First-principles data

| Compound | Theory | Shortest C–Ru bond length between adsorbate and surface [angstrom] | max. C-C bond length (adsorbate) [angstrom] |
|---|---|---|---|
| CH3C(C)CHCCH2 adsorbed on Ru(0001) | rev-vdW-DF2 | 1.99 | 1.50 |